DFT results

formula	symmetry	system	method	result
Rb3CoNO3Cl4	Pnma, #62	-	r2SCAN+U and HSE06	low-frequency dielectric constant 5
Cu3Au-type SnNi3	-	-	r²SCAN	F_vib(50 K) 33 meV per atom; F_vib(100 K) 30 meV per atom; F_vib(200 K) 14 meV per atom; F_vib(298 K) -14 meV per atom; F_vib(600 K) -140 meV per atom; F_vib(1000 K) -366 meV per atom
TiWP3O12	R3c, #161	-	HSE06	high-frequency dielectric constant 3.36; refractive index 1.83; birefringence Δn 0.043; sub-bandgap reflectance 0.086; α_el 24.3 Å³ per formula unit
Ca5Si3	I4/mcm	electrons	HSE06 with spin–orbit coupling	absolute Seebeck coefficient S(T = 300 K) at doping level N = 1e+18 cm⁻³ 12 μV K⁻¹; absolute Seebeck coefficient S(T = 300 K) at doping level N = 1e+19 cm⁻³ 10 μV K⁻¹; absolute Seebeck coefficient S(T = 300 K) at doping level N = 1e+20 cm⁻³ -18 μV K⁻¹; absolute Seebeck coefficient S(T = 300 K) at doping level N = 1e+21 cm⁻³ -22 μV K⁻¹
AlCo2La2C	Immm, #71	-	r²SCAN	La root mean square displacement (1D RMSD) at 0 K 0.038 Å; Co root mean square displacement (1D RMSD) at 0 K 0.045 Å; Al root mean square displacement (1D RMSD) at 0 K 0.054 Å; C root mean square displacement (1D RMSD) at 0 K 0.060 Å
Ba3Hf2TiO9	P-3m1	at 600 K	r²SCAN	κ_L,a 3.1 W m⁻¹ K⁻¹; κ_L along b 3.1 W m⁻¹ K⁻¹; κ_L along c 3.2 W m⁻¹ K⁻¹
ThAgRbSe3	Cmcm, #63	at 300 kelvin	r2SCAN+rVV10	κ_L,a 2.3 W m⁻¹ K⁻¹; κ_L along b 0.57 W m⁻¹ K⁻¹; κ_L along c 1.8 W m⁻¹ K⁻¹
BaYSe2F	P4/mmm	holes	HSE06 with spin–orbit coupling	peak τ-scaled power factor σS²/τ at 300 K under the constraint abs(S) ≥ 100 μV K⁻¹ 4.0 ×10¹⁰ W/(m K² s); peak τ-scaled power factor σS²/τ at 600 K under the constraint abs(S) ≥ 100 μV K⁻¹ 26 ×10¹⁰ W/(m K² s)
In2GeTe4	I-4, #82	-	HSE06 with spin–orbit coupling	600 K intrinsic carrier concentration 1.3e+16 cm^-3; 900 K intrinsic carrier concentration 6.8e+17 cm^-3
PtBaSi3	I4mm, #107	-	r²SCAN	plasma energy ħω_p along a 5.1 eV; plasma energy along the c axis 3.8 eV
CuCaF4	I4/mcm, #140	-	r²SCAN	net magnetic moment μ 0.0 μB/atom
C6H12N6O10Zn	P-1, #2	-	r2SCAN+rVV10	RMS atomic displacement (O, a axis, 298 K) 0.182 Å; rms displacement of O along the b axis at 298 K 0.153 Å; rms thermal displacement of O atoms parallel to c at 298 K 0.150 Å; RMS atomic displacement (N, a axis, 298 K) 0.146 Å; rms displacement of N along the b axis at 298 K 0.128 Å; rms thermal displacement of N atoms parallel to c at 298 K 0.125 Å